compound; case; functional; remark; infrared intensity (per cell, field normal to the surface) [km/mol]
Q³ α-cristobalite SiO2(101) surface (4.9 SiOH nm⁻²); "band of the bend of OH bonded to Si (mixed with the Si-O stretch of OH bonded to Si; motion of the slab's own bonds; 2 modes per cell) at the reacting site before the step O-H* + SiMe3(NEt2) → O-SiMe2(NEt2)* + CH4, cell covering 1.6 square nanometres"; rev-vdW-DF2; not checked against measurements; 27